KTlPbS₂ [C2/m] | hybrid DFT (HSE06) | theoretical direct band gap 1.67 eV | theoretical Eg (with SOC) 1.56 eV | theoretical lowest direct bandgap including spin-orbit interaction 1.56 eV
GdFeTeO₆ [P3̄1c] | r2SCAN+U | theoretical direct band gap 2.83 eV | theoretical Eg (with SOC) 2.78 eV
YBe₃P₃ [R3̄] | hybrid DFT (HSE06) | theoretical direct band gap 1.61 eV | theoretical Eg (with SOC) 0.86 eV
Mg₂O(SO₄) [C2/m] | hybrid DFT (HSE06) | theoretical direct band gap 6.51 eV | theoretical Eg (with SOC) 6.51 eV
NaLi2AcAs2 [P-3m1] | hybrid DFT (HSE06) | theoretical direct band gap 1.75 eV | theoretical Eg (with SOC) 1.21 eV | theoretical lowest direct bandgap including spin-orbit interaction 1.64 eV
C₃H₁₄N₂O₁₁S₂U [P2/c] | hybrid DFT (HSE06) | theoretical direct band gap 4.40 eV | theoretical Eg (with SOC) 4.14 eV | theoretical lowest direct bandgap including spin-orbit interaction 4.14 eV
Tl₂HfCl₄F₂ [C2/m] | hybrid DFT (HSE06) | theoretical direct band gap 5.23 eV | theoretical Eg (with SOC) 4.90 eV | theoretical lowest direct bandgap including spin-orbit interaction 5.04 eV
Yb₂ZnS₄ [Pnma] | hybrid DFT (HSE06) | theoretical direct band gap 1.83 eV [measured: band gap = 2.5 eV (olivine type)]
CsNaThO₃ [P2₁/m] | DFT (r2SCAN) | theoretical direct band gap 3.44 eV | theoretical Eg (with SOC) 3.18 eV
Nd₂OsO₅ [I4/m] | hybrid DFT (HSE06) (remark: 4f levels left out) | theoretical direct band gap 1.99 eV
BaBiAtO6 [P312] | hybrid DFT (HSE06) | theoretical direct band gap 3.17 eV | theoretical Eg (with SOC) 2.81 eV | theoretical lowest direct bandgap including spin-orbit interaction 2.81 eV
K₂NpS₄ [I4/mmm] | hybrid DFT (HSE06) | theoretical direct band gap 1.04 eV
NaTcO(PO4) [C2/c] | DFT (r2SCAN) | theoretical direct band gap 1.28 eV
YTiNbO6 [P21/c] | hybrid DFT (HSE06) | theoretical direct band gap 4.95 eV | theoretical Eg (with SOC) 4.95 eV
beta-bismuth trioxide | GW (G₀W₀@r2SCAN) | theoretical direct band gap 2.93 eV | quasiparticle renormalization factor Z at the VBM 0.76 | quasiparticle weight at the conduction band minimum 0.82 | theoretical Eg (with SOC) 2.77 eV | theoretical lowest direct bandgap including spin-orbit interaction 2.77 eV [measured: band gap = 2.58 eV (β, tetragonal)]
AgMoF₆ [P1̄] | hybrid DFT (HSE06) | theoretical direct band gap 1.98 eV
Li4CdSn2S7 [Cc] | DFT (r2SCAN) | theoretical direct band gap 2.59 eV | theoretical Eg (with SOC) 2.58 eV [measured: band gap = 2.59 eV (monoclinic)]
Ba₅Sb₂O₂ [P4/mmm] | hybrid DFT (HSE06) | theoretical direct band gap 0.87 eV | theoretical Eg (with SOC) 0.68 eV | theoretical lowest direct bandgap including spin-orbit interaction 0.68 eV
CsKSe [Pnma] | hybrid DFT (HSE06) | theoretical direct band gap 3.19 eV | theoretical Eg (with SOC) 3.12 eV
CaBiGa₂O₆ [R3] | hybrid DFT (HSE06) | theoretical direct band gap 1.39 eV | theoretical Eg (with SOC) 1.03 eV
K4HF3 [Pm-3m] | hybrid DFT (HSE06) | theoretical direct band gap 6.15 eV | theoretical Eg (with SOC) 5.48 eV
Ag₄Bi₂O₅ [Pnna] | hybrid DFT (HSE06) | theoretical direct band gap 2.91 eV | theoretical Eg (with SOC) 2.75 eV | theoretical lowest direct bandgap including spin-orbit interaction 2.77 eV
Bi(TeO3)I [P21/c] | hybrid DFT (HSE06) | theoretical direct band gap 3.38 eV | theoretical Eg (with SOC) 2.83 eV | theoretical lowest direct bandgap including spin-orbit interaction 2.88 eV
ordered Cs₁.₅Na₀.₅NpS₃ [C2/m] | hybrid DFT (HSE06) | theoretical direct band gap 2.56 eV